Calculated properties

## CoMnN$_2$ (space group I-42d)
r2SCAN results
average volume per atom: 10.2 Å³/atom